{"compound": "the aqueous half-reaction [VO(OH)3] + H2O + e⁻ ⇌ [VO(OH)3(H2O)]⁻", "method": "r²SCAN-D4/SMD//B3LYP-D4 with 12 explicit outer waters", "remark": "the method's mean absolute error on like measurements is 0.30 V", "standard potential E° vs. SHE [V]": -0.14}
{"compound": "In-Ga-Zn oxide (amorphous, 1:2:1 metal atomic ratio)", "system": "Ga atom (bonded to 4 O at 1.85 to 1.91 Å), no defects, quench #3", "method": "r²SCAN with semicore states", "remark": "such values missed their lab check; a learned potential made the glass", "⁷¹Ga QCC (C_Q) [MHz]": 20.7}
{"compound": "vapor-phase conversion of MoBr₄ into MoH(SiH₃)Br₄ via SiH₄ oxidative addition", "method": "r²SCAN-D4 on a saddle from the learned potential OrbMol-v2", "remark": "not checked against measurements; DFT didn't confirm this saddle", "electronic energy change from the separated reactants to the transition structure on the singlet potential energy surface [kJ mol⁻¹]": 85.2}
{"compound": "glassy ZrF₄", "system": "reaction Zr* + F* + HCl(g) → ZrCl* + HF(g) at a top Zr atom (originally bonded to 6 F), 1.39 nm² surface cell", "method": "RPBE//r²SCAN+rVV10", "remark": "not checked against measurements; one site of one small amorphous model", "ligand uptake energy (negative = exothermic) [eV]": 0.34}
{"compound": "free-standing (110) slab of tetragonal (P42/nmc) Hf₀.₅Zr₀.₅O₂ with 6 cation layers", "system": "Miller indices referred to a 3.6 × 3.6 × 5.2 Å cell, alternating Hf and Zr planes, 2 HF adsorbed per 26 Å² cell on each surface", "method": "r²SCAN+rVV10", "remark": "not checked against measurements; it may have no barrier to the lower form; sensitive to the arrangement of H; only metastable", "abs. face-to-face vacuum-level offset [eV]": 0.00, "IE shift vs. bare film (from bulk E_v, avg. of both faces) [eV]": -0.62}
{"compound": "Si (silicon)", "space_group": "Fd-3m, cubic", "system": "Si knock-on, PKA bonded to 4 Si, 144-atom supercell, T = 0 K, recoil about 3° off [211] and 22° from the direction to a bonded neighbor, impact parameter 0.9 Å with the Si atom 2.2 Å ahead", "method": "r²SCAN molecular dynamics", "maximum PKA displacement at a recoil energy of 6.91 eV [Å]": 0.92, "maximum PKA displacement at a recoil energy of 8.29 eV [Å]": 1.03, "maximum PKA displacement at a recoil energy of 9.95 eV [Å]": 1.19, "maximum PKA displacement at a recoil energy of 11.9 eV [Å]": 1.42, "maximum PKA displacement at a recoil energy of 14.3 eV [Å]": 2.03, "maximum PKA displacement at a recoil energy of 15.7 eV [Å]": 2.76}
{"compound": "CoSi₂ (cobalt disilicide)", "space_group": "Fm-3m, cubic", "system": "interstitial silver", "method": "optB86b-vdW on r²SCAN geometries", "remark": "not checked against measurements; it pushes an atom of Co off its site", "solution energy of Ag relative to bulk Ag [eV]": 2.32}
{"compound": "aqueous reaction Si(NH₂)₂(OH)-NHSiH₃ + NH₂O⁻ (Si–N scission, SiN_x cluster model)", "system": "with 3 extra explicit water molecules and 1 M etchant, via an associative route", "method": "B3LYP-D4/C-PCM", "remark": "this method missed its lab check; ωB97M-V's Si-N barriers are far below those from measured etch rates", "free energy rise between the two structures that determine the ωB97M-V barrier (25 °C) [kJ mol⁻¹]": 78.2}
{"compound": "Ru(0001) surface covered by disordered RuO₂ with 3.8 OH/nm² (Ru native-oxide model)", "system": "reaction Ru(tmm)(CO)3 → Ru(tmm)(CO)2* + CO (Ru(tmm)(CO)3 = tricarbonyl(trimethylenemethane)ruthenium) at a full inhibitor layer of aniline (bound by aniline + OH* → C6H6N* + H2O; 3.8 per nm²), A = 1.57 nm², P = 10 Pa", "method": "transition-state theory on r²SCAN+rVV10", "remark": "not checked against measurements; from a constrained structure, not a true saddle; one patch of a glass that a learned potential made; the final products' energy is unknown; with estimated vibrations", "base-10 logarithm of the per-site net rate in s⁻¹ at 150 °C, assuming no competing reactions": -38.7, "base-10 logarithm of the per-site net rate in s⁻¹ at 250 °C, assuming no competing reactions": -31.5, "base-10 logarithm of the per-site net rate in s⁻¹ at 350 °C, assuming no competing reactions": -26.6}
{"compound": "gas-phase reaction La(nPr)3 → LaH(nPr)2 + propene", "method": "PBE0-D3(BJ)", "remark": "not checked against measurements; the saddle lies below the separated products", "enthalpy of activation, ΔH‡, at T = 298 K for one step [kJ mol⁻¹]": 79.6, "ΔS‡ (298 K, 1 bar), one step [J/(mol K)]": 5}
{"compound": "Al atom adsorbed on Al/Zr-terminated Zr₄Al₃(10-11) (P6/mmm phase)", "system": "surface atoms displaced to the lowest-energy structure found in the as-cut cell", "method": "DFT-PBEsol", "remark": "the same calculation in r2SCAN missed its lab check on pure metals' adatoms", "migration energy E_m for motion along [010] [eV]": 0.22, "Arrhenius activation energy for diffusion (formation + migration) in direction [010], stoichiometric material at 300 °C [eV]": 1.20, "energy barrier to migration at right angles to [010] [eV]": 1.07, "E_f + E_m, diffusion ⊥ [010], stoichiometric, 300 °C [eV]": 2.06}
{"compound": "cyclo[CCHCHCHCH] adsorbed on Mo(110)", "method": "rev-vdW-DF2", "minimum adsorbate–surface C–Mo distance [Å]": 2.17, "r_max(C–C), adsorbate-internal bonds [Å]": 1.45, "maximum C–H bond distance in the adsorbate [Å]": 1.12}
{"compound": "alpha-quartz silicon dioxide", "system": "fluorine-phosphorus pair (F_O–P_Si), charge +1, spin 1/2, about C1 symmetry, nucleus: O with 1 P at 1.55 Å and 1 Si at 1.68 Å, 1.55 Å from the atom with the most spin", "method": "PBEsol on HSE06 geometries", "remark": "this charge is never the stable one", "¹⁷O Fermi contact term [MHz]": -36.8, "uniaxial hyperfine constant b of the oxygen-17 nucleus (A∥ = a + 2b) [MHz]": -19.0, "e²qQ/h for ¹⁷O [MHz]": -6.30, "∫(ρ↑ − ρ↓) dV over the atom's Voronoi cell [electrons]": 0.106}
{"compound": "Sc-doped monoclinic ZrO₂ (P21/c) with Sc on 6.25% of cation sites and charge-compensating vacancies on 1.56% of O sites", "system": "epitaxial constraint: polar phase (001), biaxial strain -1%, orientation of lowest energy for this phase, 1 SQS, Zr₃₀Sc₂O₆₃", "method": "HSE06 on r²SCAN+rVV10 geometries", "remark": "not checked against measurements", "highest occupied state relative to that of the polar Pca2_1 film (anion alignment) [eV]": -0.12, "CBO with respect to the polar Pca21 film, aligned at the anions [eV]": 0.00}
{"compound": "V_N near the interfaces of Si₃N₄ on polar-terminated GaN", "system": "4.0 Å from the N-face GaN (000-1) interface (interface 2) into the amorphous Si₃N₄, bonded to 3 Si", "method": "DFT-HSE06", "remark": "one site in one model; a metastable level; this method missed its lab check", "vertical trap level above E_V of GaN, charge state +2 → +1 [eV]": 2.74, "E_relax after vertical transition (+2 → +1) [eV]": 1.53, "total mass-weighted displacement, +2/+1 [amu^½ Å]": 3.2}
{"compound": "Sb in place of one Mo atom 4.1 Å below the Si-terminated Mo3Si(110) surface", "method": "r²SCAN+rVV10 on rescaled rev-vdW-DF2 geometries", "remark": "the same calculation in rev-vdW-DF2 missed its lab check on pure metals", "ΔE_sub (Sb from SbH₃(g) − 3/2 H₂(g), Mo to Mo(s)) [eV]": 1.81}
{"compound": "InGaZnO₄ in the amorphous phase", "system": "O atom (bonded to 3 In and 1 Ga; 3.59 Å from the defect) at interstitial H (charge -1; as a hydroxyl; nearest metals Ga at 2.7 Å, In at 2.8 Å, In at 2.8 Å, Zn at 2.9 Å and In at 2.9 Å)", "method": "LAK on r²SCAN geometries", "remark": "such values missed their lab check; a learned potential made the glass; it may ionize in a larger cell; metals trap two of the electrons, and in HSE06 such forms are almost never as stable as charge +1", "¹⁷O C_Q [MHz]": -2.08}
{"compound": "the gas-phase ligand exchange HfF4 + SiH2Cl2 → HfClF3 + SiH2ClF", "method": "CCSD(T)//ωB97X-D3(BJ)", "remark": "not checked against measurements", "H(products) − H(reactants) at 298 K [kJ mol⁻¹]": -26.3}
{"compound": "SiHCl₂* → SiCl₂* + H* on Rh(211)", "method": "rev-vdW-DF2", "remark": "this method missed its lab check; the saddle is mainly another motion than the bond's breaking", "forward barrier E_a,fwd, referenced to the adsorbed reactant [eV]": 0.29}
{"compound": "antipolar orthorhombic (Pbca) HfO₂ doped with 6.25 cat.% Al, charge-compensated by oxygen vacancies on 1.56% of the O sites", "system": "epitaxial constraint: polar phase (111), biaxial strain +2%, orientation of lowest energy for this phase, 1 SQS, Hf₃₀Al₂O₆₃", "method": "r²SCAN+rVV10", "remark": "not checked against measurements", "relative energy with respect to the ferroelectric Pca2_1 film [meV per formula unit]": 10.0}
{"compound": "gaseous GaHI2⁻", "system": "doublet, anion of: hydridodiiodogallium", "method": "ωB97X-D3(BJ)", "ZPVE [eV]": 0.201}
{"compound": "SiGe:Bi (F-43m, N_Bi = 7.3×10²⁰ cm⁻³, 3.12% of Si sites)", "system": "periodically doped ordered alloy, neutral impurities, r2SCAN cell parameters from before doping, excluding SOC", "method": "LAK on r²SCAN geometries", "remark": "not checked against measurements; the band is ill-defined at some k-points; the mass is rough, as the band is strongly mixed", "band velocity renormalization v/v_undoped at the Fermi surface (corrected for Brillouin-zone folding)": 0.93}
{"compound": "aqueous [Zr(C4H3O6)(OH)(H2O)4]", "system": "dodecahedral, singlet, ligand bound by 1 alcohol O and 2 carboxyl O, protonated at alcohol O; ligand, in any protonation state: L-tartrate", "method": "B3LYP-D4/C-PCM with 12 explicit outer waters", "mean bond length from Zr to the ligand's alcohol O [Å]": 2.070, "Zr–O(ligand carboxyl) bond distance (mean) [Å]": 2.239, "mean Zr–O(hydroxido) bond length [Å]": 2.105, "average Zr–O_w bond distance [Å]": 2.310, "number of H-bonds donated by the solute to the outer waters": 7, "total number of HBs accepted from the outer solvating waters": 7}
{"compound": "perovskite (CaTiO₃)_8 containing 3 substitutional Hf at Ti positions", "system": "single SQS, zero stress, space group P1, pseudocubic axes with a ≤ b ≤ c", "method": "DFT-PBEsol", "remark": "not checked against measurements; the cell is polar, so this may be a frozen ferroelectric's response; includes local shifts around the defects", "ionic polarization calculated from formal charges [μC/cm2]": 6.4}